Simulation summary

monoclinic Al3ScN4 in No. 8, Al antisite on the N site, 2a position with (x, y, z) = (0.3, 0, 0.29) by r2SCAN with HSE06 band edges (remark: further charges may be stable) -> unpaired electrons (charge +4) 0.00, unpaired electrons (charge 0) 2, unpaired electrons (charge -1) 1, unpaired electrons (charge -2) 0.00